DFT results

N at the Σ11 (332)[1-10] symmetric tilt grain boundary of fcc Cu (Γ = 1/1.20 atoms/nm²) was studied in r2SCAN (remark: this method missed its lab check), where its E_seg at the most stable segregation site, relative to an interstitial site in bulk Cu (negative if bound) equals -0.72 eV.